Simulation summary

| formula | space group | case | theory | remark | result | observed |
|---|---|---|---|---|---|---|
| CsIF2 | P63/mmc | - | PET-MAD-S 1.6 (machine-learned potential) | - | average volume per atom 33.2 Å3/atom | - |
| ordered Ga0.5Al0.5P | No. 160 | at 1.5 GPa | r2SCAN meta-GGA | - | cell parameter a 3.842 angstrom; c-axis lattice parameter 18.82 angstrom; volumetric mass density 3.286 g/cm3; average nearest-neighbor distance 2.352 angstrom; minimum first-shell coordination distance d_min of Al 2.350 angstrom; distance from Al to its farthest first-shell neighbor 2.354 angstrom | - |
| AlF5KRb | No. 47 | +4.5% shear strain between [010] and [100] | HSE06+BSE | - | Eb (lowest direct exciton) 1.753 eV; lowest bright exciton energy 7.118 eV; 589 nm refractive index with excitonic contributions included 1.427 | - |
| S2Se4TiZr2 | No. 12 | - | HSE06+D3(BJ) | doubtful: it includes the strain energy of another functional's geometry | formation enthalpy -1.53 eV per atom | - |
| lead(II) sulfide | No. 160 | - | r2SCAN meta-GGA | - | volumetric mass density 6.236 g/cm3; average nearest-neighbor distance 2.797 angstrom; cell parameter a 4.997 angstrom; c-axis lattice parameter 26.52 angstrom; mean bond length between the Pb site and its 4 nearest neighbours 2.868 angstrom | PbS (Fm-3m): density = 7.5 g/cm³ (300 K) |
| CaCu2GaSi | I4mm | on the lattice of CaRh2GaSi | r2SCAN meta-GGA | - | (ρλ)_c 9.823 10⁻¹⁶ Ω m² | - |
| CuTl5Y | No. 123 | on the lattice of YCuIn5 | HSE06 hybrid DFT | - | theoretical energy gap 0.00 eV | - |
| Cu5In | C2/m | - | DFT (PBEsol) | - | cell parameter a 4.539 angstrom; b lattice parameter 7.983 angstrom; c-axis lattice parameter 4.495 angstrom; volumetric mass density 9.295 g/cm3; average nearest-neighbor distance 2.565 angstrom; ∠(a, c) of the conventional cell 108.4 degrees | - |